Calculated properties

Within scalar-relativistic r2SCAN, an isolated pair of neutral Rh and Ba atoms (lowest electronic state found, classical scattering by the repulsive part of the potential, by centre-of-mass energy) (remark: not checked against measurements) is found to have a momentum-transfer cross section at 100 eV of 5.11 Å², a momentum-transfer cross section at 300 eV of 3.47 Å², a momentum-transfer cross section at 1000 eV of 2.00 Å² and a momentum-transfer cross section at 3000 eV of 1.09 Å².
Within CCSD(T)//ωB97X-D3(BJ), the gas-phase dissociative electron attachment e⁻ + EtCp → C7H8 (SMILES CCC1=CC=C[C]1) + H⁻ (parent molecule: ethylcyclopentadienyl radical) (remark: not checked against measurements) is found to have a thermodynamic threshold energy at 0 K of 4.13 eV.
Within CCSD(T)//ωB97X-D3(BJ), the gas-phase EI fragmentation pathway HNC + e⁻ → CN + H⁺ + 2e⁻ (parent molecule: hydrogen isocyanide) is found to have a thermodynamic threshold energy at 0 K of 18.36 eV.
Within DD-RSH-CAM, a Hf-for-Ga substitution (Hf_{Ga}) in GaSb is found to have a minimum Hf–Sb interatomic distance in charge state +1 of 2.76 Å, a hafnium displacement from the lattice site in the +1 charge state of 0.19 Å, a minimum Hf–Ga interatomic distance in charge state 0 of 2.81 Å, a hafnium displacement from the lattice site in the 0 charge state of 2.44 Å, a minimum Hf–Ga interatomic distance in charge state -1 of 2.79 Å and a hafnium displacement from the lattice site in the -1 charge state of 2.47 Å.
Within PBEsol ΔSCF on r2SCAN+rVV10 geometries, a C atom (in C5HF6O2; bonded to 3 F and C; C-F 1.31 to 1.42 Å, C-C 1.57 Å) of reacted hexafluoroacetylacetone (enol) (split into C5HF6O2 (on Ga and O) and H (on O)) on beta-Ga2O3 (010) (clean surface) (adsorbed at an areal density of 0.73/nm²) (remark: not checked against measurements; the surface is metastable, as it has a lower form; other products may be lower; less sure, as electrons probably drifted into a level that the hole pulls down) is found to have a C 1s core-level shift (CLS) referenced to C in gas-phase hfacH bound to 3 F and C with bond lengths to heavy atoms of 1.34, 1.34, 1.34 and 1.52 Å of -1.03 eV.
The (3 3 -1) facet of cubic RuAl (Pm-3m) (unreconstructed stepped surface with (110) terraces, edge termination ranked second in stability by PBEsol at midpoint chemical potentials, minimum coordination number 7 (on Ru), Al-deficient by 0.5 atoms per period vs. bulk and terraces) was studied in RPBE on rescaled PBEsol geometries (remark: not checked against measurements), where its γ_surf (chemical potentials midway between the pure elements' limits) equals 2.58 J/m2.
Within RPBE-D3//r2SCAN+rVV10, the ZrCl4 + bare rutile SnO2(110) system (coverage 0.78 per nm², reacted: split into ZrCl3 (on O and Sn) and Cl (on Sn), 1 Zr-Cl bond opened) (remark: not checked against measurements; depends on the slab's thickness; other products may be lower) is found to have an adsorption energy with surface reaction, referenced to the gas-phase molecule (exothermic negative) of -3.17 eV.
Within rev-vdW-DF2//r2SCAN+rVV10, the reaction Zr(acac)* + F* + Sn(acac)2(g) → Zr(acac)2* + SnF(acac)(g) at a top Zr atom (originally bonded to 6 F) on β-ZrF4(-111) (1.80 nm² cell) (remark: not checked against measurements) is found to have a ligand uptake energy (negative = exothermic) of -0.26 eV.